First-principles data

HSE06 predicts that K<sub>4</sub>Cd<sub>4</sub>As<sub>2</sub>BiSb (I4mm) ((110) biaxial strain, ε = -2.4%) has a lattice strain perpendicular to the (110) planes of 1.118 %.